the gas-phase dissociative electron attachment e⁻ + ReO3(OH) → ReO3⁻ + OH by B2GP-PLYP-D3(BJ)//ωB97X-D3(BJ) (remark: not checked against measurements) -> thermodynamic threshold energy at 0 K 1.32 eV
the gas-phase dissociative electron attachment e⁻ + C2H5Cl → CH2Cl⁻ + CH3, parent molecule: chloroethane by ωB97M-V//ωB97X-D3(BJ) (remark: not checked against measurements) -> thermodynamic threshold energy at 0 K 3.12 eV
Si-N bond breaking by H2O (H2SO4-assisted, aqueous, Si3N4 cluster model Si(OH)3-NHSiH3), extra explicit H2O: 3, etchant: 1 mol/L, preassociated, mechanism: associative by LC-ωPBE-D3(BJ)/SMD//B3LYP-D4 (remark: this method missed its lab check; in ωB97M-V/SMD it lies below a neighboring minimum, so is no barrier from that side) -> free energy of the Si–O bond-forming transition state TS1 relative to the isolated reactants at 25 °C 22.4 kJ mol⁻¹
adsorbate-free Ir (111) facet, N atom (bonded to 2 C and Sn; one of 2 alike) of intact adsorbed Sn(NMe2)4, adsorbed at a surface density of 0.98 × 10¹⁴ per cm² by RPBE ΔSCF on r2SCAN+rVV10 geometries (remark: not checked against measurements; partly dissociated, with a bond stretched by over 18%; at best metastable, as a reacted form is lower) -> vacuum-referenced N 1s binding-energy shift (using the adsorbate-free surface work function) relative to N bonded to 2 C and Sn in gaseous Sn(NMe2)4 -0.91 eV
removal of one hydrogen atom from an isolated Ir(O)H2 molecule to leave Ir(O)H by ωB97M-V//ωB97X-D3(BJ) (remark: not checked against measurements) -> 0 K bond dissociation energy 2.96 eV
clean GaN(000-1)-2×2 with Ga adatoms, reaction AlCH3(g) → AlCH3* (adsorption of a growth species), 1.05 nm² cell by rev-vdW-DF2//r2SCAN+rVV10 (remark: not checked against measurements; a bond of the slab itself opens) -> E_ads (negative for exothermic adsorption) -5.01 eV
polar orthorhombic (Pca21) ZrO2 with La on 6.25% of the cation sites and Nb on 6.25% of the cation sites, (001) film at 0% biaxial strain, one quasi-random Zr28La2Nb2O64 cell, single domain, axis 1 the long one and 3 along the polarization as counted from fluorite by DFT (PBEsol) (remark: not checked against measurements) -> d33,f (clamped film, out-of-plane) -5.37 pm/V
nickel monoaluminide (Pm-3m, cubic), freestanding (111) thin film (t = 1.07 nm), thickness 13 atomic layers, two Al-terminated surfaces, plus an ordered top-side F adlayer, areal density 7.1 at./nm², T = 300 K, I ∥ [10-1] by RPBE on rescaled r2SCAN geometries (remark: not checked against measurements) -> width-normalised ballistic conductance for a chemical potential shift of -0.2 eV 10.2 G₀/nm, width-normalised ballistic conductance for a chemical potential shift of -0.1 eV 9.06 G₀/nm, width-normalised ballistic conductance for a chemical potential shift of +0.1 eV 10.2 G₀/nm, width-normalised ballistic conductance for a chemical potential shift of +0.2 eV 9.81 G₀/nm
HfO2 with the monoclinic P21/c structure, N incorporated on 9.38% of anion sites, O-site vacancies (4.69%) providing charge compensation, supercell of Hf32O55N6, σ_ij = 0 for all components by DFT (PBEsol) (remark: not checked against measurements) -> total energy difference with respect to the polar Pca2_1 polymorph -53.3 meV per formula unit
hydroxylated alpha-Al2O3 (0001) surface with 15.3 bridging OH groups per square nanometre, reaction O-H* + O-HfCl3* → (O)2HfCl2* + HCl (later ligand exchange; following O-H* + HfCl4 → O-HfCl3* + HCl; the grafted Hf is bonded to one O and two OH of the surface), periodic surface cell, 1.37 nm² by transition-state theory on RPBE//r2SCAN+rVV10 (remark: r2SCAN+rVV10 missed its lab check on barriers; a lower path may exist; the products lie above the transition state) -> log10 k (k in s⁻¹) at 100 °C -8.5, log10 k (k in s⁻¹) at 200 °C -4.0, log10 k (k in s⁻¹) at 300 °C -1.1, log10 k (k in s⁻¹) at 400 °C 1.0
a free-standing (101) film of 4 cation layers cut from polar orthorhombic (Pca21) ZrO2, polar axis c, with 3 H2O taken up on each face and 1 × (H⁺ taken off on the positive face and H⁺ added on the negative face) per 37 Å² cell by r2SCAN+rVV10 (remark: not checked against measurements) -> average bond length d_avg of O coordinated to 3 metal atoms at the surface with negative polarization charge 2.12 Å, average Bader charge of 3-fold cation-coordinated oxygen at the negatively polarized surface -1.32 e, mean bond distance of OH with 1 neighboring cation at the surface with negative polarization charge 2.23 Å, ⟨q_Bader⟩ for OH coordinated by 1 cation on the negative polar face -0.70 e, mean length of the bonds from OH to its 2 coordinating metal ions at the negative polar termination 2.22 Å, mean q_Bader of OH bound to 2 cations (P− surface) -0.71 e
RuTi (Pm-3m), Cu on Ru's site, rich limits set by the pure elements or spontaneous vacancies, ignoring other compounds by PBEsol on r2SCAN geometries (remark: not checked against measurements) -> dissolution energy of Cu from bulk Cu (Ru-rich) 1.60 eV, dissolution energy of Cu from bulk Cu (Ti-rich) 0.09 eV
gas-phase reaction TaF5 + H2 → TaHF4 + HF by transition-state theory on r2SCAN-D4//PBE0-D3(BJ) (remark: not checked against measurements; the saddle lies below the separated products) -> log10 k_eff (s⁻¹) per molecule at 100 Pa co-reactant pressure and 200 °C -11.5, log10 k_eff (s⁻¹) per molecule at 100 Pa co-reactant pressure and 300 °C -8.8, log10 k_eff (s⁻¹) per molecule at 100 Pa co-reactant pressure and 400 °C -6.8
Si0.5Ge0.5(100), with OH on each dimer's Si and H on its Ge, on alternate sides of the row, Cl atom (in ClMoO2; bonded to Mo) of the adsorbed product of the step O-H* + MoO2Cl2 → O-MoO2Cl* + HCl, coverage 0.82 per nm² by r2SCAN+rVV10 (remark: one random arrangement of the alloy; the product may have lower forms) -> bond length d(Cl-Mo) 2.25 Å, z coordinate relative to the highest non-hydrogen atom of the slab without adsorbate 3.2 Å
the reaction C2H5* + O* → CH3CH* + OH* on Ru(10-11) by harmonic transition-state theory on optB88-vdW//rev-vdW-DF2 (remark: the same calculation in rev-vdW-DF2 missed its lab check on barriers) -> log10 of the forward reaction rate per site in s⁻¹ at unit coverages and 200 °C 1.2, log10 of the forward reaction rate per site in s⁻¹ at unit coverages and 300 °C 3.3, log10 of the forward reaction rate per site in s⁻¹ at unit coverages and 400 °C 4.8, log10(k_rev/s⁻¹) at 300 °C, per site at unit coverages 3.7
low quartz (silica), Os_{Si}, μ_tot(q = 0) = 2 μB, μ_tot(q = -1) = 3 μB, q = 0 in a metastable atomic configuration by HSE06 hybrid DFT (remark: a lower electronic state was found; such values missed their lab check) -> Franck–Condon shift d_FC in charge state 0, from the geometry of charge state -1 1.40 eV, Huang–Rhys factor for lattice relaxation after the charge-state change -1 → 0, evaluated in charge state 0 37, effective vibrational quantum ħΩ at charge 0 along the generalized coordinate Q between charge states 0 and -1 31 meV, Franck–Condon shift d_FC in charge state -1, from the geometry of charge state 0 1.41 eV, Huang–Rhys factor for lattice relaxation after the charge-state change 0 → -1, evaluated in charge state -1 35, effective vibrational quantum ħΩ at charge -1 along the generalized coordinate Q between charge states 0 and -1 33 meV
amorphous InGaZnO4, Zn atom (bonded to 4 O; 3.28 Å from the defect) at an O vacancy holding one H (charge -1; as H on metal; the missing O was bonded to 2 Ga and 2 Zn; nearest metals Zn at 2.0 Å, Ga at 2.0 Å, Zn at 2.0 Å, Ga at 2.4 Å and Zn at 3.3 Å) by r2SCAN meta-GGA (remark: not checked against measurements; a learned potential made the glass; metals trap two of the electrons, and in HSE06 such forms are almost never as stable as charge +1; without the cell's charged background, about 0.2 eV higher per unit of positive charge; with the core hole its sign may differ) -> ΔE_B(Zn 1s, initial state) with respect to the pristine-film Zn average 0.08 eV, Zn 1s binding energy shift in the initial-state approximation, relative to the same atom without the defect -0.04 eV
amorphous In-Ga-Zn oxide (In:Ga:Zn = 2:2:1), O atom (bonded to 1 In and 2 Ga at 1.83 to 2.14 Å), defect-free, quenched sample 7 by r2SCAN with semicore states (remark: such values missed their lab check; a learned potential made the glass; the sign means little, as η is near 1) -> C_Q (e²qQ/h) of ¹⁷O -5.07 MHz
monolayer WS2 sandwiched between two MoS2 monolayers in AbA BcB CbC registry (lettered from the bottom), site order bottom to top, uppercase = anion, coherently strained layers by r2SCAN+rVV10 (remark: not checked against measurements) -> number of electrons transferred per unit area from layer 1 to layer 2 above it 0.69 ×10¹² cm⁻², number of electrons transferred per unit area from layer 2 to layer 3 above it 0.98 ×10¹² cm⁻²
reaction W(N(CH3)2)* + O* → W(CH3NCH2)* + OH* on W(110) by optB88-vdW//rev-vdW-DF2 (remark: this method puts whole depositions too far uphill) -> ΔE of reaction with adsorbates at infinite separation 0.69 eV
single Al atom on suspended single-layer 1T-TiS2 with one V_S in the top face by RPBE on r2SCAN+rVV10 geometries (remark: the same calculation in r2SCAN+rVV10 missed its lab check) -> E_TS (through-sheet penetration, free atom = 0) -1.14 eV, energy relative to an adatom on the pristine sheet at the transition state for passing through 1.77 eV
Sc-doped orthorhombic Pbcn Hf0.5Zr0.5O2 with 6.25% of cation sites doped and charge-compensating O vacancies on 1.56% of O sites, lattice-matched to the polar phase's (001) plane under -2% biaxial strain, own minimum-energy orientation, cation disorder from a single Hf15Zr15Sc2O63 SQS by HSE06 on r2SCAN+rVV10 geometries (remark: not checked against measurements) -> computed electronic band gap (counting any defect levels) 5.35 eV
yttrium-doped Hf0.5Zr0.5O2, monoclinic P21/c polymorph, 6.25% cation-site substitution, 1.56% of O sites vacant as compensation, lattice-matched to the polar phase's (001) plane under 0% biaxial strain, own minimum-energy orientation, cation disorder from a single Hf15Zr15Y2O63 SQS by r2SCAN+rVV10 -> effective coordination number (ECN) of Y 6.8, mean interatomic distance from Y to its bonded neighbors 2.263 Å, effective coordination number (ECN) of Hf 6.6, mean interatomic distance from Hf to its bonded neighbors 2.121 Å, effective coordination number (ECN) of Zr 6.6, mean interatomic distance from Zr to its bonded neighbors 2.136 Å
Mo(NH)Cl* dissociation to Mo(NH)* and Cl* on the Mo/N termination of β-Mo2N(001) by harmonic transition-state theory on optB88-vdW//rev-vdW-DF2 (remark: the same calculation in rev-vdW-DF2 missed its lab check on barriers) -> log10 of the rate constant of the forward reaction in s⁻¹ at 200 °C 2.1, log10 of the rate constant of the forward reaction in s⁻¹ at 300 °C 3.9, log10 of the rate constant of the forward reaction in s⁻¹ at 400 °C 5.1